DFT results

Within r2SCAN+rVV10, HfO2–Al2O3 glass (73.4 mol% HfO2, 26.6 mol% Al2O3) (remark: a learned potential made the glass) is found to have a volumetric mass density of 7.51 g/cm³. amorphous Al50Nb35Ti15 oxide was studied in r2SCAN+rVV10 (remark: a learned potential made the glass), where its volumetric mass density equals 3.95 g/cm³. amorphous Hf67Al33 oxide was studied in r2SCAN+rVV10 (remark: a learned potential made the glass), where its volumetric mass density equals 7.79 g/cm³. amorphous Ge48Se52 was studied in r2SCAN+rVV10 (remark: a learned potential made the glass), where its volumetric mass density equals 4.75 g/cm³. Within r2SCAN+rVV10, amorphous Ge43Se57 (remark: a learned potential made the glass) is found to have a mass per unit volume of 4.590 g/cm³, an elastic modulus (E) of 24.679 GPa, an average atomic coordination of 2.837, a mean bond length of 2.448 Å and a ΔE_form of -0.162 eV/atom. Sb54Se46 glass was studied in r2SCAN+rVV10 (remark: a learned potential made the glass), where its volumetric mass density equals 5.58 g/cm³. Within r2SCAN+rVV10, Nb2O5–TiO2–Ta2O5 glass (42.3 mol% Nb2O5, 46.2 mol% TiO2, 11.5 mol% Ta2O5) (remark: a learned potential made the glass) is found to have a mass per unit volume of 4.807 g/cm³, an elastic modulus (E) of 88.525 GPa, an avg. CN of cations of 5.589, a mean bond length of 1.945 Å and a ΔE_form of -2.987 eV/atom. Al2O3–SiO2–B2O3 glass (41.1 mol% Al2O3, 45 mol% SiO2, 14 mol% B2O3) was studied in r2SCAN+rVV10 (remark: a learned potential made the glass), where its volumetric mass density equals 2.59 g/cm³.